formula & space group & case & functional & isotropic ¹⁷O hyperfine coupling a [MHz] & axial ¹⁷O hyperfine coupling b (A∥ = a + 2b) [MHz] & quadrupole coupling eQVzz/h of ¹⁷O [MHz] & field-gradient asymmetry η & net spin on the atom (in its Voronoi cell) [electrons] & net s spin on the atom (in its PAW sphere) [electrons] \\
\hline
α-quartz SiO2 & P3221 & B on Si's site next to N on O's site, charge +1, spin 1/2, about C1 symmetry, nucleus: O with 1 B at 1.33 Å and 1 Si at 1.64 Å, 2.44 Å from the atom with the most spin & DFT-HSE06 & -4.00 & -4.34 & -5.68 & 0.72 & 0.022 & 0.001 \\